First-principles data

- Tl2SrSnTe4 [I-42m]: LDA theoretical Eg^dir 0.620 eV
- MgCd4S3Te2 [R3m]: HSEsol theoretical Eg^dir 0.925 eV, direction-averaged hole mass mh (harmonic mean) 0.343 m₀
- CaV2O6 [C2/m]: HSE06 theoretical Eg^dir 4.526 eV
- Hg3Zn4Se7 [R3], on the lattice of Cd3Zn4Se7: HSE06 theoretical Eg^dir 1.147 eV